Calculations on MgZr4S8 (space group C2/m) with r2SCAN (remark: metallic, and in good metals electrons carry most of the heat) yield a B/G ratio of 1.64, a longitudinal speed of sound of 5.04 km s⁻¹, a shear sound velocity of 2.92 km s⁻¹, a mean acoustic wave velocity of 3.24 km s⁻¹, a Debye temperature TD of 345 K and a minimum lattice contribution to the thermal conductivity of 0.77 W m-1 K-1.